crystal  case  theory  remark  result
reaction Mo(N(CH3)2)4* + O* → Mo(CH3NCH2)(N(CH3)2)3* + OH* on Mo(111)  -  RPBE//rev-vdW-DF2  -  E_TS − E_IS, with the reactants adsorbed separately as the initial state 0.73 eV
borophosphosilicate glass (BPSG) with 3 B and 2 P atoms per 14 Si atoms (Si₂₈B₆P₄O₇₅ cell)  reaction Si-O + NH3 → Si-NH2 + H-O of one molecule with one Si-O bond, cleavage of one 1.66 Å bond chosen for a low-lying transition state, between an attacked Si bonded to 4 O and a leaving O bonded to 1 P and 1 Si with a bond angle of 123°  rev-vdW-DF2 on r2SCAN+rVV10 geometries  barely checked against measurements; the glass is a bond-switching model; other bonds change too; probably about 0.2 eV too low, to judge by coupled cluster on molecules  E_act with respect to the molecule's most favorable state next to the bond 0.95 eV